Simulation summary

- NbV5C3 in P31m: r²SCAN+D3(BJ)+SOC electronic density of states near the Fermi level (within about 0.2 eV) 0.417 states/eV per atom
- TiTaFeCo in F-43m: r²SCAN unit-cell parameter a 6.047 Å, ρ_calc 10.32 g/cc, mean nearest-neighbour (NN) spacing 2.619 Å